Computed values

Compound & Symmetry & Functional & Magnetic moment per atom [μ_B/atom] \\
\hline
Si2O3CN2 & R32 & r²SCAN+rVV10 & 0.00 \\